First-principles data

HSE06 hybrid DFT predicts that the C_Si–C_O pair in alpha-quartz silica [P3221, No. 154] (charge -1, spin 1/2, about C1 symmetry, nucleus: Si with 4 O at 1.65 to 1.75 Å and 1 C at 2.08 Å, 2.08 Å from the atom with the most spin) (remark: this charge is never the stable one; the isotropic part lacks core polarization) has an isotropic hyperfine constant a(²⁹Si) of 29.2 MHz and a silicon-29 dipolar hyperfine coupling constant (A∥ − A_iso)/2 of 0.98 MHz.
r2SCAN meta-GGA gives an O atom (neighbours Ga at 1.80 Å (which has 4 O), Ga at 1.91 Å (5 O), In at 2.18 Å (5 O); 1.93 Å from the defect) at an O vacancy (charge +2; the missing O was bonded to 1 In, 2 Ga and 1 Zn; nearest metals Ga at 2.1 Å, In at 2.2 Å, Ga at 2.3 Å, Zn at 2.4 Å and Ga at 3.6 Å) in amorphous InGaZnO4 (cooled at 270 K/ps) (remark: not checked against measurements; a learned potential made the glass; without the cell's charged background, about 0.2 eV higher per unit of positive charge; with the core hole its sign may differ) a ΔE_B(O 1s, initial state) with respect to the pristine-film O average of 0.86 eV and a defect-induced initial-state shift in the O 1s binding energy of the same atom of 0.96 eV.
r2SCAN+rVV10 predicts that a free-standing (100)-oriented film of polar orthorhombic HfO2 (Pmn21, 7 cation layers thick) (pristine surface, indexed using lattice parameters 3.4, 5.1 and 3.8 Å) (remark: not checked against measurements; it may have no barrier to the lower form; only metastable) has a cation layer 1 effective coordination number (layers numbered from the surface, mean of top and bottom) of 4.9, a cation layer 2 effective coordination number (layers numbered from the surface, mean of top and bottom) of 6.4, a cation layer 3 effective coordination number (layers numbered from the surface, mean of top and bottom) of 6.7 and a cation layer 4 effective coordination number (layers numbered from the surface, mean of top and bottom) of 6.8.
HISS predicts that near-interfacial H_i defect in an a-Al2O3/a-InGa3Zn2O8 stack (distance to interface 1 = 1.9 Å, in a-Al2O3, CN(O) = 1 at q = +1, CN(Ga) = 1 at q = -1, E_F - E_VBM(a-InGa3Zn2O8) = 0, μ referenced to H2 molecules) (remark: one site in one model; not checked against measurements) has an E_form(q = +1) of -3.62 eV.
a collision-limit estimate on PBE0-D3(BJ) gives the gas-phase reaction ScCp2(OtBu) → ScCp2 + OtBu (remark: not checked against measurements) a log10 of the upper-bound first-order rate constant (s⁻¹) in the high-pressure limit at 200 °C of -27.0, a log10 of the upper-bound first-order rate constant (s⁻¹) in the high-pressure limit at 300 °C of -18.8 and a log10 of the upper-bound first-order rate constant (s⁻¹) in the high-pressure limit at 400 °C of -13.1.
RPBE on r2SCAN+rVV10 geometries predicts that isolated Ir atom on a suspended pristine 1T-HfSe2 monolayer (remark: the same calculation in r2SCAN+rVV10 missed its lab check) has a depth of the deepest binding site below the free-atom energy (positive if bound) of 4.31 eV and an energy at the top of the pass-through barrier, relative to the atom far from the sheet of -3.14 eV.
PBEsol ΔSCF on r2SCAN+rVV10 geometries predicts that a surface O atom (bonded to 3 Al, and to Si of the adsorbate; 0.1 Å below the adsorbate-free surface's top heavy atom; one of 3 alike) beside reacted SiF2 (split into Si (on O) and 2 × F (on Al)) on bare α-Al2O3(0001) (coverage 0.73 per nm²) (remark: its lab check passed, but had no case like this; other products may be lower) has an O 1s BE (vs. E_vac of the adsorbate-free surface, one-point calibration to experiment) of 536.46 eV and an oxygen 1s core-electron binding energy shift (ΔCEBE) from the same level in the substrate of 1.00 eV.
ωB97M-V//ωB97X-D3(BJ) predicts that the electron-attachment-induced cleavage of vapor-phase Nb(O)H2 into neutral Nb(O)H and the atomic hydrogen anion (remark: not checked against measurements) has a thermodynamic threshold (T = 0 K) of 2.15 eV.
HSE06 ΔSCF on r2SCAN geometries gives F on O's site next to a vacancy of O in wurtzite ZnO [P63mc] (charge +1, atom: F with 4 Zn at 2.14 to 2.32 Å, part of the defect) (remark: such values missed their lab check, which had only other elements) a F 1s core-level shift with respect to F_O in the +1 charge state of -0.21 eV.
PBE0-D3(BJ)//ωB97X-D3(BJ) gives the gas-phase dissociative ionization e⁻ + YCl2(OEt) → YCl(OEt)⁺ + Cl + 2 e⁻ (remark: not checked against measurements) a thermodynamic threshold (T = 0 K) of 11.12 eV.
optB88-vdW//rev-vdW-DF2 predicts that the reaction CH3CH2OH* → CH3CH2O* + H* on Ir(111) (remark: not checked against measurements) has a reaction energy with each species adsorbed separately of 0.11 eV.
r2SCAN meta-GGA predicts that a Ga atom (with a share of the trapped electrons; neighbours O at 1.92, 1.97 and 1.98 Å; nearest metal Ga at 2.54 Å; 2.86 Å from the defect) at interstitial H (charge -1; as a hydroxyl; nearest metals Zn at 2.4 Å, Ga at 2.4 Å, Ga at 2.9 Å, Ga at 3.1 Å and Ga at 3.6 Å) in amorphous GaZnO_x (Ga/Zn = 5/1) (remark: a learned potential made the glass; metals trap two of the electrons, and in HSE06 such forms are almost never as stable as charge +1; includes a lasting rearrangement of the glass) has a n_s(defect) − n_s(no defect) within the same atom's sphere of 0.24.